Ni<sub>3</sub>Au<sub>2</sub>Bi (P-6m2, #187); r²SCAN; formation energy from the elements 0.1 eV per atom
SrRuCdH<sub>6</sub> (Cm, #8); rev-vdW-DF2; formation energy from the elements -0.3 eV per atom
Pb<sub>6</sub>HfO<sub>8</sub> (Fm-3m, #225); r²SCAN; formation energy from the elements -1.5 eV per atom
KRbLi2Cd2O4 (Cm); MACE-MPA-0 (machine-learned potential); formation energy from the elements -1.4 eV per atom
Sn<sub>3</sub>S<sub>5</sub>Se (P31m, #157); LDA (remark: doubtful: it includes the strain energy of another functional's geometry); formation energy from the elements -0.5 eV per atom
Mo2MnVPt4 (Cmmm); SevenNet-l3i5 (machine-learned potential); formation energy from the elements -0.4 eV per atom
Ag<sub>4</sub>Se<sub>3</sub> (I4<sub>1</sub>/amd, #141); LDA (remark: doubtful: it includes the strain energy of another functional's geometry); formation energy from the elements 0.2 eV per atom
CsSbTe<sub>2</sub> (R3m, #160); PET-MAD-S 1.6 (machine-learned potential); formation energy from the elements -0.6 eV per atom
ZrAuZn<sub>4</sub> (P6/mmm, #191); PET-OMAD-S (machine-learned potential); formation energy from the elements -0.3 eV per atom
Zn2CdTeO6 (R3); r2SCAN+D4; formation energy from the elements -1.4 eV per atom
LaPdZnGe<sub>2</sub> (I-4m2, #119); SCAN+rVV10 (remark: doubtful: it includes the strain energy of another functional's geometry); formation energy from the elements -0.8 eV per atom
Mg2Zn2SnGeO8 (C2/m); r2SCAN+D3(BJ) (remark: doubtful: it includes the strain energy of another functional's geometry); formation energy from the elements -2.2 eV per atom
La<sub>2</sub>CCl (R-3m, #166); MACE-MPA-0 (machine-learned potential); formation energy from the elements -1.1 eV per atom
Ba<sub>3</sub>ZnO<sub>4</sub> (R-3c, #167); MACE-MPA-0 (machine-learned potential); formation energy from the elements -2.4 eV per atom
Y<sub>2</sub>CuAgSe<sub>4</sub> (Cm, #8); r2SCAN+D3(BJ)-ATM (remark: doubtful: it includes the strain energy of another functional's geometry); formation energy from the elements -1.4 eV per atom
ZrHfN<sub>2</sub> (Pmma, #51); PBEsol; formation energy from the elements -1.9 eV per atom
Nb<sub>3</sub>Mo<sub>2</sub>Pd (P4/mmm, #123); r²SCAN; formation energy from the elements -0.1 eV per atom
TaRu<sub>2</sub>Ti (Fm-3m, #225); HSE06 (remark: doubtful: it includes the strain energy of another functional's geometry); formation energy from the elements -0.7 eV per atom
PdCuO<sub>2</sub> (R-3m, #166); PBEsol; formation energy from the elements -0.5 eV per atom
CuMgZnAlS4 (I-4); r2SCAN+D3(BJ)-ATM; formation energy from the elements -1.2 eV per atom
MnPdCuGe<sub>2</sub> (I-4m2, #119); HSE06; formation energy from the elements -0.1 eV per atom
Ag<sub>2</sub>PbS<sub>3</sub> (Cmc2<sub>1</sub>, #36); PBEsol; formation energy from the elements -0.1 eV per atom
K2TlCl3 (Immm); HSE06; formation energy from the elements -1.7 eV per atom
In<sub>2</sub>IClBr<sub>4</sub> (P1, #1); MACE-MPA-0+D3(BJ) (machine-learned potential); formation energy from the elements -1.1 eV per atom
Ba<sub>2</sub>AlBiO<sub>6</sub> (Fm-3m, #225); r²SCAN; formation energy from the elements -2.4 eV per atom
SrAg<sub>5</sub>Cd (I-4m2, #119); r²SCAN; formation energy from the elements -0.2 eV per atom
InGeBiS (P3m1, #156); mBEEF (remark: doubtful: it includes the strain energy of another functional's geometry); formation energy from the elements -0.2 eV per atom
Na<sub>2</sub>LiO<sub>3</sub> (Cm, #8); RPA@r2SCAN; formation energy from the elements -1.3 eV per atom
Ir5Rh (P4/mmm); HSE06 (remark: doubtful: it includes the strain energy of another functional's geometry); formation energy from the elements 0.0 eV per atom
In2Al2PBi3 (P-4m2); r²SCAN; formation energy from the elements -0.1 eV per atom
ZnTl<sub>2</sub>SiP<sub>4</sub> (I-42m, #121); MACE-MPA-0+D3(BJ) (machine-learned potential); formation energy from the elements 0.0 eV per atom
Rb<sub>3</sub>ClI<sub>2</sub> (P-3m1, #164); PBEsol; formation energy from the elements -1.8 eV per atom